We ran GGA-PBEsol on Cu5Nb2Ti3 [P3m1] and found that its volume is 14.3 Å^3/atom.